First-principles data

With r2SCAN+rVV10 with HSE06 band edges, we obtain for a Pd_i center in GeAsSe in Pnna (remark: a lower state may be missing; such peaks were too low in GaN) a PL peak position for radiative electron capture by the +1 charge state of 1.24 eV.
Calculations on the reaction Pd(NMe3)2* + 2 Cl* → Pd vacancy + PdCl2(NMe3)2(g) at a top Pd atom (originally bonded to 4 Cl) on (110) surface of α-PdCl2 (1.55 nm² cell) with RPBE//r2SCAN+rVV10 (remark: not checked against measurements; a state may be metastable) yield a desorption energy of the etching product of -0.22 eV.
Calculations on the 12 O atoms (those within 4 Å of the defect) at an O vacancy (charge +2; the missing O was bonded to 3 In; nearest metals In at 2.3 Å, In at 2.6 Å, Ga at 2.9 Å, In at 3.3 Å and Ga at 3.4 Å) in amorphous indium gallium oxide with an atomic In:Ga ratio of 2:1 with r2SCAN (remark: not checked against measurements; a learned potential made the glass; without the cell's charged background, about 0.2 eV higher per unit of positive charge) yield a site-averaged initial-state O 1s CLBE shift relative to the same sites without the defect of 0.10 eV.
Calculations on initially bare Pd(111), after adsorbing 7.6 Cl per nm² (0.79 nm² cell) with r2SCAN+rVV10 (remark: its electronic state is in doubt; r2SCAN+rVV10's magnetism here may be an artefact) yield a number of broken back bonds per cell of 0.
With PBEsol, we obtain for Rh(111)-supported Sn3 cluster (lowest form found, unreacted with the surface) (remark: the same calculation in r2SCAN+rVV10 missed its lab check) an energy gain per atom on clustering of isolated adatoms (positive if clustering is favorable) of 0.07 eV and a detachment energy of one atom to an isolated adatom of 0.10 eV.
Calculations on missing oxygen atom in amorphous In-Ga-Zn oxide with In, Ga and Zn in the atomic ratio 4:1:1 (mean over sites) with HISS (remark: a learned potential made the glass; not checked against measurements; some of its traps are shallow in r2SCAN, and may ionise in a larger cell; leaves out sites that trap nothing; at some sites another trap is over 1 eV lower) yield a (+2/0) defect level below the bottom of the conduction band of -0.13 eV.
Calculations on an O atom (bonded to 5 In; to 4 In without the defect; 3.98 Å from the defect) at an O vacancy (charge 0; the missing O was bonded to 2 In and 1 Zn; nearest metals Zn at 1.7 Å, In at 2.1 Å, In at 2.5 Å, Zn at 2.7 Å and In at 3.0 Å) in amorphous indium zinc oxide with an atomic In:Zn ratio of 5:1 with r2SCAN (remark: such values missed their lab check; a learned potential made the glass; it may ionize in a larger cell) yield a C_Q (e²qQ/h) of ¹⁷O of -3.13 MHz and an asymmetry parameter of the nuclear quadrupole interaction of 0.42.
Calculations on the V_Hf-P_Si complex in zircon-type hafnium silicate (charge -3, atom: O with 1 Si at 1.58 Å and 1 Hf at 2.05 Å, 2.2 Å from the defect) with r2SCAN ΔSCF (remark: such values missed their lab check) yield an O 1s XPS chemical shift relative to the defect-free host of -2.17 eV, an initial-state O 1s binding-energy shift with respect to the pristine crystal of -2.21 eV and a final-state contribution to the O 1s core-level shift relative to the perfect crystal of 0.04 eV.
Calculations on the (111) facet of AlIr in Pm-3m (15.5 Å slab, with a stepped cut in a cell of 4.23 × 7.33 Å) with r2SCAN (remark: r2SCAN probably overstates the clean faces' magnetism) yield a work function φ of 4.9 eV.
With TASK, we obtain for interstitial O atom in the vicinity of the a-HfO2/a-InGaZnO4 interface (1.6 Å into the amorphous InGaZnO4 from interface 1, bonded to 1 In + 1 O + 1 Zn at charge 0, bonded to 1 Hf + 1 In + 1 Zn at charge -2) (remark: one site in one model; a metastable level in HSE06; the glass itself may hold the carrier; the same calculation in HSE06 missed its lab check) a (0/-1) charge transition level above the a-InGaZnO4 VBM of 1.57 eV.
Calculations on the band of the symmetric Si-Cl stretch of Cl bonded to Si (mixed with the Si-Si stretch of Si bonded to three Cl and Si; the higher in wavenumber of 2 such; one mode per cell) at the reacting site after the step SiHCl3(g) → SiCl3* + H* (at the two atoms of one dimer (bare Si and bare Si)) on pristine Si(001)(2×1) (2.4 nm² cell) with PBEsol (remark: not checked against measurements; the product may have lower forms) yield an infrared band strength per cell for out-of-plane polarisation of 12 km/mol.
Calculations on the band of the antisymmetric N-C stretch of CH3 bonded to N (mixed with the rock of CH3 bonded to N; one mode per cell) at the reacting site after the step SiMe3(NMe2) → SiMe3* + NMe2* on bare Cu(100) surface (1.0 nm² cell) with rev-vdW-DF2 (remark: such values missed their lab check in r2SCAN+rVV10; the product may have lower forms) yield a harmonic wavenumber of 1108 cm-1.